DFT results

formula	symmetry	case	theory	result
tetragonal Al2GeTi	P42/mmc	(112) slab	RPBE	OH adsorption energy (RPBE) -1.20 eV; ΔE_Cl (RPBE) -1.56 eV; E_ads(Cl) − E_ads(OH) (RPBE) -0.36 eV
rhombohedral perovskite LAO	-	slab: large	RPBE	OH adsorption energy (RPBE) 0.94 eV
cubic Pd4Sb12Tl	Im-3	(110) slab, slab: large	RPBE	OH adsorption energy (RPBE) 0.19 eV
Zr3Ni5Pd4	P-3m1	(0001) surface, slab: large	RPBE	OH adsorption energy (RPBE) -0.71 eV
hexagonal Ga5InPt6	P-62m	(11-20) slab, slab: large	RPBE	OH adsorption energy (RPBE) 0.04 eV
monoclinic BIr28Zn28	C2/m	(10-1) slab	RPBE	OH adsorption energy (RPBE) -0.77 eV; ΔE_Cl (RPBE) -1.52 eV; E_ads(Cl) − E_ads(OH) (RPBE) -0.74 eV
Ni2In3	P-3m1	slab: large	RPBE	OH adsorption energy (RPBE) 0.13 eV